Calculated properties

formula & symmetry & method & formation enthalpy [eV/atom] \\
\hline
Sr$_{3}$Mg$_{3}$As$_{4}$P$_{2}$ & P$\bar{6}$2m, No. 189 & PBEsol & -0.74 \\
Ga$_{3}$LiAs$_{2}$Te$_{2}$ & P$\bar{4}$m2, No. 115 & PET-OMat-S (machine-learned potential) & -0.47 \\
lanthanum lutetium selenide LaLuSe$_{3}$ & Pnma, No. 62 & r2SCAN+D3(BJ)-ATM & -2.25 \\
WNiB & Cmcm & r2SCAN+rVV10 & -0.28 \\